Calculated properties

According to HISS, Cu2Au6Ag2Mn [C2/m, no. 12] has a magnetization M of 0.42 μB per atom.

According to HSE06, the (010) surface of RbK2SnSb3 [Cm] (8.6 Å film) has a calculated minimum vertical band gap of 0.397 eV.

At the HSE06 level, Se substituting for S (next to 2 La and 4 Y) in La3Y5S8 [R-3m] (1 in 16) shows a substitution energy E_sub of 0.43 eV.

At the HSE06 level, hexagonal perovskite Nb4Ba5O15 (remark: doubtful: it includes the strain energy of another functional's geometry) shows a formation energy of -3.09 eV atom⁻¹.

According to r2SCAN, Cu3Si [C2/m, no. 12] has a DOS within ~0.4 eV of EF of 0.287 states/eV per atom.

At the r²SCAN+D3(BJ) level, a substitutional O impurity at the N site (O_N) (site 1 of 3) in Zr7C2N5 [P-1, no. 2] (substituted fraction x = 1/10) shows a DOS within ~0.4 eV of EF of 0.289 states/eV per atom.

According to PBEsol, a (100) slab of Ga2Ag2SSe3 [C2, no. 5] (slab thickness = 5.4 Å) has a surface energy of 0.72 J m-2.

At the MACE-MPA-0+D3(BJ) (machine-learned potential) level, a two-dimensional crystal of ZrTeS4 [P2/m, no. 10] (4-layer) shows a cleavage energy Ecl of 0.27 J m-2.